DFT results

Crystal  Space group  Theory  Remark  Surface energy [J/m2]
Ni$_{5}$Ir (310) surface  C2/m  r²SCAN  -  2.1
tetragonal PbVO$_{3}$ (001) surface  -  r²SCAN  may be polar  0.7